DFT results

## Sn5Ge3Si4 [Pm], P substituting for Si (next to 2 Ge and 2 Si), 1 in 8
DFT (PBEsol) results
density of states within about 0.4 eV of the Fermi energy: 0.187 states/eV per atom

## La2PdCuO6, (11-20) film, about 8 Å thick, with Se for the outermost O
HSE06 hybrid DFT results
remark: doubtful: a missing or small moment may come from starting with too little spin, or none
density of states within about 0.2 eV of the Fermi energy: 0.134 states/eV per atom

## iridium sesquisulfide (Ir2S3) [Pbcn]
TPSSh results
calculated energy gap: 1.54 eV

## SrZrTeO6 [P312]
DD-r²SCANH results
calculated widest gap in the density of states around EF: 5.993 eV
calculated ε(lowest unoccupied) − ε(highest occupied): 5.993 eV

## Fe2RhPd [P4/mmm], neutral Rh antisite on the Fe site, 32-atom host supercell, chemical potentials taken from the elemental phases
DFT (PBEsol) results
defect formation energy: 0.21 eV

## hexagonal YGaO3 [P6_3cm], Se incorporated on the O sublattice (site 3 of 4), on 1 of 18 sublattice sites
r2SCAN meta-GGA results
substitution energy E_sub: 4.36 eV

## Sn2SSe3 [Pmn2_1]
PET-OMat-S+D3(BJ) (machine-learned potential) results
G_Hill: 20.87 GPa
isotropic Young's modulus in the Voigt–Reuss–Hill (VRH) scheme: 52.53 GPa
Poisson's ratio νH in the Hill approximation: 0.259

## Rb3RhClF5 [Cm]
DFT-LDA results
remark: doubtful: it includes the strain energy of another functional's geometry
mixing energy relative to Rb3RhCl6 and Rb3RhF6 in the P-3m1 structure: 6.312 meV/atom

## alpha-quartz silicon dioxide, Cd incorporated on the Si sublattice, on 1 of 18 sublattice sites
B1WC results
calculated widest gap in the density of states around EF: 5.163 eV
calculated ε(lowest unoccupied) − ε(highest occupied): 1.143 eV
net μ_spin per cell: 2 μB
maximum local spin moment: 0.452 μB
experiment: undoped SiO2 (quartz, P3121): band gap = 9.0 eV (approximate)

## Hf3TaAl2C2 [P3m1], neutral C self-interstitial, simulation box of 32 atoms
optB86b-vdW results
density of states within about 0.4 eV of the Fermi energy: 0.340 states/eV per atom

## InGaAlN3 [Cc], Zn incorporated on the In sublattice, on 1 of 6 sublattice sites
HSE06 hybrid DFT results
remark: doubtful: it includes the strain energy of another functional's geometry
substitution energy E_sub: 2.11 eV

## AlGeTe3, Bi substituting for Ge in a sheet, 1 in 4
DFT-LDA results
work function Φ: 5.31 eV